Computed values

crystal	space group	functional	V/N [Å³ per atom]
LuCrSe3	Pnma, no. 62	r²SCAN+rVV10	20.9